Computed values

Formula & Symmetry & Case & Method & Remark & Surface energy σ [J/m²] \\
\hline
Al6 Cs1 K1 N4 O4(0 1 0) & No. 21 & - & r²SCAN+rVV10 & - & 0.37 \\
Al2 Ca1 Mg1 N6 Si2(1 0 1) & No. 4 & - & r²SCAN & - & 1.71 \\
BeZrTe & P-3m1 & (0001) surface & r²SCAN+rVV10 & - & 0.31 \\
S1 Se2 Te1 W2(10$\bar{1}$3) & No. 156 & - & r²SCAN+rVV10 & may be polar & 1.09 \\
Sc3Ni & Pnma & (210) surface, no spin & r²SCAN & - & 1.45 \\
N1 Ru1 W2(0001) & No. 187 & - & r²SCAN & - & 2.60 \\
Al1 Ge1 Pt14(1 0 0) & No. 123 & - & r²SCAN & - & 1.75 \\
In4 Pt2 Zr5(1 0 1) & No. 65 & - & r²SCAN & - & 1.36 \\
Al1 Mg1 Pd2(1 1 1) & No. 225 & - & r²SCAN & - & 1.47 \\
Cs8 I6 Pd1(0 0 1) & No. 123 & - & r²SCAN+rVV10 & - & 0.29 \\
Bi3 Lu1 O6(11$\bar{2}$0) & No. 148 & - & r²SCAN & - & 0.25 \\
Al1 Cu1 Ga1 Li1 S4(1 0 2) & No. 82 & - & r²SCAN & - & 0.68 \\